{"compound": "intermetallic LuCuSn", "space_group": "#186", "method": "r2SCAN", "volume [Å³ per atom]": 20.4}